[r2SCAN] monoclinic Rb2SbClF6 (C2/m): nearest neighbours (Sb–F) = 1.89 Å, nearest neighbours (Rb–F) = 2.81 Å, nearest neighbours (Rb–Cl) = 3.22 Å
[r2SCAN] rhombohedral Ir2Fr3O6 (R-3): nearest neighbours (Ir–O) = 2.00 Å, nearest neighbours (Fr–O) = 3.02 Å
[r2SCAN] orthorhombic SnPd2Ba2 (Immm): nearest neighbours (Pd–Sn) = 2.80 Å, nearest neighbours (Ba–Pd) = 3.38 Å
[r2SCAN] orthorhombic SnGaInLa (Pmmm): nearest neighbours (In–Sn) = 3.24 Å, nearest neighbours (La–Ga) = 3.24 Å
[r2SCAN] orthorhombic Cu2MgY6 (Immm): nearest neighbours (Cu–Cu) = 2.46 Å, nearest neighbours (Y–Cu) = 2.80 Å, nearest neighbours (Y–Mg) = 3.12 Å
[r2SCAN+rVV10] monoclinic C9H17NO4 (P2_1): nearest neighbours (H–O) = 0.98 Å, nearest neighbours (C–H) = 1.09 Å, nearest neighbours (C–N) = 1.46 Å
[r2SCAN] Ti5MoGa2 (P-4m2): nearest neighbours (Ti–Mo) = 2.50 Å, nearest neighbours (Ti–Ti) = 2.52 Å, nearest neighbours (Ti–Ga) = 2.76 Å
[r2SCAN+U] monoclinic AlMn3Ca4O10 (Pm): nearest neighbours (Al–O) = 1.74 Å, nearest neighbours (Mn–O) = 1.85 Å, nearest neighbours (Ca–O) = 2.27 Å
[r2SCAN] tetragonal Ga2CuLiSe4 (I-42m): nearest neighbours (Cu–Se) = 2.41 Å, nearest neighbours (Ga–Se) = 2.44 Å, nearest neighbours (Li–Se) = 2.48 Å
[r2SCAN] Ag2GeTeO6 (P-31c): nearest neighbours (Ge–O) = 1.90 Å, nearest neighbours (Te–O) = 1.94 Å, nearest neighbours (Ag–O) = 2.39 Å
[r2SCAN] monoclinic PbTeF6 (P2_1/c): nearest neighbours (Te–F) = 1.89 Å, nearest neighbours (Pb–F) = 2.37 Å
[r2SCAN] monoclinic Nb6Ta2Ti (C2/m): nearest neighbours (Nb–Nb) = 2.77 Å, nearest neighbours (Ta–Nb) = 2.84 Å, nearest neighbours (Ti–Nb) = 2.85 Å
[r2SCAN] tetragonal Cu2SrP2 (P4/nmm): nearest neighbours (Cu–P) = 2.39 Å, nearest neighbours (Sr–P) = 3.16 Å
[r2SCAN] rhombohedral Mg3YCs2F12 (R-3m): nearest neighbours (Mg–F) = 1.96 Å, nearest neighbours (Y–F) = 2.17 Å, nearest neighbours (Cs–F) = 3.23 Å
[r2SCAN] tetragonal ZrScAs (P4/nmm): nearest neighbours (Sc–As) = 2.76 Å, nearest neighbours (Zr–Zr) = 2.83 Å
[r2SCAN+U] Ca2MnO4 (Cmce): nearest neighbours (Mn–O) = 1.86 Å, nearest neighbours (Ca–O) = 2.30 Å
[r2SCAN] ScZr2Au6 (C2/m): nearest neighbours (Sc–Au) = 2.87 Å, nearest neighbours (Au–Au) = 2.88 Å, nearest neighbours (Zr–Au) = 2.88 Å
[r2SCAN+rVV10] triclinic C6H15NO2 (P-1): nearest neighbours (H–N) = 1.04 Å, nearest neighbours (C–H) = 1.09 Å, nearest neighbours (C–O) = 1.25 Å, nearest neighbours (C–N) = 1.51 Å
[r2SCAN] orthorhombic Fe2Sc6Ge (Immm): nearest neighbours (Fe–Fe) = 2.14 Å, nearest neighbours (Sc–Fe) = 2.60 Å, nearest neighbours (Sc–Ge) = 2.86 Å
[r2SCAN+rVV10] VP2H8Br6 (I4/m): nearest neighbours (P–H) = 1.40 Å, nearest neighbours (V–Br) = 2.41 Å
[r2SCAN] orthorhombic AuNi2Ti (Pmmn): nearest neighbours (Ti–Ni) = 2.56 Å, nearest neighbours (Ni–Au) = 2.59 Å
[r2SCAN+rVV10] monoclinic SnBiNa2Br8 (P2/m): nearest neighbours (Sn–Br) = 2.72 Å, nearest neighbours (Bi–Br) = 2.82 Å, nearest neighbours (Na–Br) = 2.84 Å
[r2SCAN] MnIrGe (P-62m): nearest neighbours (Ir–Ge) = 2.55 Å, nearest neighbours (Mn–Ir) = 2.68 Å
[r2SCAN] cubic TlPd3H (Pm-3m): nearest neighbours (Pd–H) = 2.05 Å, nearest neighbours (Pd–Tl) = 2.89 Å